Simulation summary

Within HSE06@PBE, a 2D slab of ordered In0.5Ga0.5S (in-plane strain: +3%, biaxial) (remark: doubtful) is found to have an ionization potential of 6.82 eV.
Within revPBE, a 2D slab of HfSe6Sn2 (in-plane strain: +1.5%, biaxial) is found to have an ionization potential of 5.76 eV.
A sheet of Ga2Ge2S5 (on the lattice of Sc2Ge2S5) was studied in vdW-DF, where its ionization potential equals 5.65 eV.
Within PBE0@PBE, a 2D slab of Bi2STe2 is found to have an ionization potential of 6.22 eV.
Within DFT (r2SCAN), a 2D slab of SeTeTi is found to have an ionization potential of 5.46 eV.
Within hybrid DFT (HSE06), a sheet of PtS2 is found to have an ionization potential of 7.04 eV.
Within RPBE, a 2D slab of HfS2 (uniaxial strain of +2% parallel to the shortest primitive vector, no Poisson relaxation) is found to have an ionization potential of 6.44 eV.
Within WC, a sheet of CdBrI (-0.8% biaxial strain in its plane) (remark: doubtful) is found to have an ionization potential of 6.34 eV.
Within HSE06@PBE, a 2D slab of ordered InTe0.5Se0.25S0.25 (uniaxial strain ε_xx = -1.5%, x ∥ shortest lattice vector) (remark: doubtful) is found to have an ionization potential of 5.56 eV.
Within DFT-LDA, a 2D slab of Bi2S3 (uniaxial strain ε_xx = +1.5%, x ∥ shortest lattice vector) is found to have an ionization potential of 6.46 eV.
Within hybrid DFT (HSE06), a 2D slab of OPb is found to have an ionization potential of 5.29 eV.
Within LAK, a 2D slab of Mo2O8Zr (in-plane strain: +0.5%, biaxial) is found to have an ionization potential of 9.19 eV.
A 2D slab of AgBiCl4 (uniaxial strain ε_xx = +2%, x ∥ shortest lattice vector) was studied in HSE06@PBE, where its ionization potential equals 7.42 eV.
Within revPBE+SOC, a 2D slab of ordered W0.5Mo0.5S2 (uniaxially strained in-plane by +1.5%, normal to a shortest lattice vector) is found to have an ionization potential of 5.64 eV.
A 2D slab of S3Sb2 (same cell size and shape as Sb2Se3) was studied in PBE+D3(BJ), where its ionization potential equals 5.52 eV.
Within DFT (PBE), a 2D slab of As2SeTe2 (same cell size and shape as Sb2SeTe2) is found to have an ionization potential of 5.09 eV.
Within DFT (PBE), a sheet of W2ZrS3Se3 (remark: doubtful) is found to have an ionization potential of 5.64 eV.
Within RPBE, a sheet of Mo2SeTe3 (+1% uniaxial strain in its plane, at right angles to a shortest lattice vector, other dimensions held) (remark: doubtful) is found to have an ionization potential of 4.74 eV.
Within DFT (PBEsol), a 2D slab of GeSb2Te4 (remark: doubtful) is found to have an ionization potential of 5.05 eV.
Within HSE06@PBE, a 2D slab of Al2GaIn3Se6 (uniaxial strain of +2.25% parallel to the shortest primitive vector, no Poisson relaxation) (remark: doubtful) is found to have an ionization potential of 6.54 eV.
Within HSE06@PBE, a sheet of TlGaTe2 (remark: doubtful) is found to have an ionization potential of 5.04 eV.
Within DFT (PBEsol), a 2D slab of ordered BiScSe0.5S1.5Te (remark: doubtful) is found to have an ionization potential of 5.96 eV.
Within PBE+rVV10L, a 2D slab of STe2Y2 (same cell size and shape as Bi2Te2S) is found to have an ionization potential of 5.88 eV.
A 2D slab of MoTe2 (in-plane strain: -0.5%, biaxial) was studied in DFT-LDA, where its ionization potential equals 5.08 eV.